r²SCAN predicts that H₄K₂Mg (space group I4/mmm) has a rms displacement along one axis at 298 K (K) of 0.129 Å, a rms displacement along one axis at 298 K (Mg) of 0.105 Å and a rms displacement along one axis at 298 K (H) of 0.172 Å. r²SCAN gives Ag₂O₇Ru₂ (space group C2/m) a rms displacement along one axis at 298 K (Ag) of 0.134 Å, a rms displacement along one axis at 298 K (Ru) of 0.117 Å and a rms displacement along one axis at 298 K (O) of 0.157 Å. r²SCAN+rVV10 gives HgCd3Te4 (space group P-4m2) a rms displacement along one axis at 298 K (Hg) of 0.201 Å, a rms displacement along one axis at 298 K (Cd) of 0.160 Å and a rms displacement along one axis at 298 K (Te) of 0.141 Å. r²SCAN predicts that MnS₄Sc₂ (space group C2/m) has a rms displacement along one axis at 298 K (Mn) of 0.108 Å, a rms displacement along one axis at 298 K (Sc) of 0.085 Å and a rms displacement along one axis at 298 K (S) of 0.085 Å. r²SCAN predicts that La₃O₆Sc (space group Cmc2₁) has a rms displacement along one axis at 298 K (La) of 0.073 Å, a rms displacement along one axis at 298 K (Sc) of 0.077 Å and a rms displacement along one axis at 298 K (O) of 0.092 Å. r²SCAN+rVV10 gives CdHgMg₂Se₄ (space group I4̄2m) a rms displacement along one axis at 298 K (Mg) of 0.133 Å, a rms displacement along one axis at 298 K (Hg) of 0.168 Å, a rms displacement along one axis at 298 K (Cd) of 0.145 Å and a rms displacement along one axis at 298 K (Se) of 0.126 Å. r²SCAN gives Ca5V3O13 (space group P63/m) a rms displacement along one axis at 298 K (Ca) of 0.101 Å, a rms displacement along one axis at 298 K (V) of 0.083 Å and a rms displacement along one axis at 298 K (O) of 0.123 Å. r²SCAN predicts that Dy₂O₁₄S₂Te₂Zn (space group P1̄) has a rms displacement along one axis at 298 K (Dy) of 0.079 Å, a rms displacement along one axis at 298 K (Zn) of 0.090 Å, a rms displacement along one axis at 298 K (Te) of 0.082 Å, a rms displacement along one axis at 298 K (S) of 0.083 Å and a rms displacement along one axis at 298 K (O) of 0.107 Å.